Computed values

formula, system, functional, remark, result
clean TiN (100) facet, "reaction [C2H4S2]H* + MoO2Cl2 → [C2H4S2]MoO2Cl* + HCl at a full inhibitor layer of 1,2-ethanedithiol (bound by ethanedithiol → C2H5S2* + ½ H2; 3.4 per nm²), 1.78 nm² cell, gas at 10 Pa", transition-state theory on rev-vdW-DF2//r2SCAN+rVV10, not checked against measurements; a higher saddle may lie on the way; an unconfirmed saddle; the reference layer relaxed to a lower form; with estimated vibrations, "log10(r_net / s⁻¹) per site at 250 °C, competing reactions neglected 2.7; log10(r_net / s⁻¹) per site at 400 °C, competing reactions neglected 3.1; log10(r_net / s⁻¹) per site at 550 °C, competing reactions neglected 2.7"
non-crystalline HfO2 with 6.7 surface OH groups per square nanometer, "trimethylgallium adsorbed on a full inhibitor layer of butanethiol (bound by BuSH + OH* → C4H9S* + H2O; 3.3 per nm²), 1.19 nm² cell, gas at 10 Pa", transition-state theory on optB88-vdW//r2SCAN+rVV10, not checked against measurements; one patch of a glass that a learned potential made; with estimated vibrations, "log10 of the fractional coverage of physisorbed or chemisorbed intact molecules in equilibrium with the gas at 250 °C, not counting reactions -5.9"
"hydroxylated wurtzite ZnO(0001), with 5.6 bridging OH per nm²", "reaction HfCl4 → HfCl3* + Cl* at a full inhibitor layer of aniline (bound by aniline + OH* → C6H6N* + H2O; 4.9 per nm²), less one molecule per cell,, 1.44 nm² cell, gas at 10 Pa", transition-state theory on HSE06-D3(BJ)//r2SCAN+rVV10, "not checked against measurements; a product has no bond to the surface, and might desorb; a surface atom is drawn up, over an unknown barrier; from a constrained structure, not a true saddle; other bonds change too; the polar slab has an unscreened field; the top may be a constrained point on the way into the layer; with estimated vibrations", "log10(r_net / s⁻¹) per site at 150 °C, competing reactions neglected -5.5; log10(r_net / s⁻¹) per site at 250 °C, competing reactions neglected -4.7; log10(r_net / s⁻¹) per site at 350 °C, competing reactions neglected -4.1"
clean (110) facet of W, "reaction C2H3O2* → C2H3O* + O* at a full inhibitor layer of acetic acid (bound by AcOH → C2H3O2* + ½ H2; 7.4 per nm²), 1.48 nm² cell", transition-state theory on optB88-vdW//r2SCAN+rVV10, "r2SCAN+rVV10 missed its lab check on layers' densities and losses; faster ways of decomposing weren't searched; the loss may only thin the layer; the product can fall back, so it assumes a further step that takes 1 s; the products may lie far above their lowest places; with estimated vibrations", "log10(r_net / s⁻¹) per site at 150 °C, competing reactions neglected -22.4; log10(r_net / s⁻¹) per site at 250 °C, competing reactions neglected -18.1; log10(r_net / s⁻¹) per site at 350 °C, competing reactions neglected -15.3; log10(r_net / s⁻¹) per site at 450 °C, competing reactions neglected -13.2"
clean (0001) facet of Ru, "reaction [C5H6O2]H* + Ru(EtCp)(dmpd) → [C5H6O2]Ru(EtCp)* + Hdmpd (Ru(EtCp)(dmpd) = (2,4-dimethylpentadienyl)(ethylcyclopentadienyl)ruthenium) at a full inhibitor layer of acetylacetone (enol) (bound by Hacac → C5H7O2* + ½ H2; 2.5 per nm²), less one molecule per cell,, 1.57 nm² cell, gas at 10 Pa", transition-state theory on r2SCAN+rVV10, not checked against measurements; with estimated vibrations, "log10(r_net / s⁻¹) per site at 150 °C, competing reactions neglected -16.7; log10(r_net / s⁻¹) per site at 250 °C, competing reactions neglected -13.3; log10(r_net / s⁻¹) per site at 350 °C, competing reactions neglected -11.3"
"amorphous WO3 slab with a surface OH density of 4.1 per nm², modeling the native oxide on tungsten", "H2O adsorbed on a full inhibitor layer of ethanol (bound by EtOH + OH* → C2H5O* + H2O; 3.4 per nm²), 1.46 nm² cell, gas at 10 Pa", transition-state theory on ωB97M-V//r2SCAN+rVV10, r2SCAN+rVV10 missed its lab check on layers' densities and losses; one patch of a glass that a learned potential made, "log10 of the fractional coverage of physisorbed or chemisorbed intact molecules in equilibrium with the gas at 250 °C, not counting reactions -7.8"
clean (111) facet of Cu, "reaction Si(OH)(OtBu)3 → Si(OtBu)3* + OH* (Si(OH)(OtBu)3 = tris(tert-butoxy)(hydroxy)silane), 1.48 nm² cell, gas at 10 Pa", transition-state theory on optB88-vdW//r2SCAN+rVV10, r2SCAN+rVV10 missed its lab check on sticking probabilities; with estimated vibrations, log10 of the rate constant from the adsorbed state in s⁻¹ at 250 °C -2.2
"dimerized (100) face of Si0.5Ge0.5 (2×1 reconstruction, every dimer atom singly H-terminated)", "reaction Ge-H* + MoO2Cl2 → Ge-Cl* + MoHO2Cl, 1.22 nm² cell", optB88-vdW//r2SCAN+rVV10, r2SCAN+rVV10 missed its lab check on barriers; one random arrangement of the alloy, energy barrier with respect to the adsorbed state 0.79 eV; energy of the transition state with respect to the separated reactants 0.26 eV
"hydroxylated monoclinic ZrO2(-111), with 4.5 bridging OH per nm², carrying the product of O-H* + RuCpEt(CO)2 → O-RuEt(CO)2* + CpH", "H2 adsorbed, 1.33 nm² cell", HSE06-D3(BJ)//r2SCAN+rVV10, not checked against measurements; the reference surface relaxed to a lower form, ΔE_ads for the molecularly adsorbed state (negative = stable) -0.11 eV
"Si(100)-(2×1), with one H on each dimer atom, carrying the product of Si-H* + Ru(tmm)(CO)3 → Si-Ru(CO)3(tmm·H)*", "reaction Ru(CO)3(tmm·H)* + H2 → RuH(CO)3* + tmm·H2, 1.18 nm² cell, gas at 10 Pa", transition-state theory on r2SCAN+rVV10, not checked against measurements; the precursor's own reaction is doubtful, Arrhenius activation energy referenced to the adsorbed state at 250 °C 1.18 eV; log10(ν / s⁻¹) of the reaction out of the adsorbed state at 250 °C 10.2; log10 of the rate constant from the adsorbed state in s⁻¹ at 250 °C -1.1; log10 of the reverse rate constant in s⁻¹ at 250 °C -1.1; E_A (Arrhenius) for volatile product desorption at 250 °C 1.08 eV; log10 of the frequency factor for desorption of the gaseous product in s⁻¹ at 250 °C 17.8
"clean NiSi(010) facet (space group No. 62 in the Pnma setting, shortest lattice vector b)", "reaction Ru(tmm)(CO)3 → Ru(tmm)(CO)2* + CO* (Ru(tmm)(CO)3 = tricarbonyl(trimethylenemethane)ruthenium) at a full inhibitor layer of butanethiol (bound by BuSH → C4H9S* + H*; 4.4 per nm²), less one molecule per cell,, 1.13 nm² cell, gas at 10 Pa", transition-state theory on r2SCAN+rVV10, "not checked against measurements; the product can fall back, so it assumes a further step that takes 1 s; the reference layer relaxed to a lower form; the slab has a lower form; with estimated vibrations", "log10(r_net / s⁻¹) per site at 150 °C, competing reactions neglected -25.3; log10(r_net / s⁻¹) per site at 250 °C, competing reactions neglected -21.0; log10(r_net / s⁻¹) per site at 350 °C, competing reactions neglected -19.0"
hydrogen-terminated 4H-SiC(0001) surface with one H bonded to each topmost Si, "reaction Ru(PhEt)(Et-chd) → Ru(PhEt)* + Et-chd (Ru(PhEt)(Et-chd) = (1-ethyl-1,4-cyclohexadiene)(ethylbenzene)ruthenium), 0.98 nm² cell, gas at 10 Pa", transition-state theory on r2SCAN+rVV10, this method missed its lab check on sticking probabilities; a lower path may exist; a structure isn't fully relaxed; crowded by its periodic images; on the hexagonally stacked one of this polytype's two terraces; the saddle may be that of another motion, "log10(r_net / s⁻¹) per site at 150 °C, competing reactions neglected -13.5; log10(r_net / s⁻¹) per site at 250 °C, competing reactions neglected -10.9; log10(r_net / s⁻¹) per site at 350 °C, competing reactions neglected -9.2; log10(r_net / s⁻¹) per site at 450 °C, competing reactions neglected -7.9"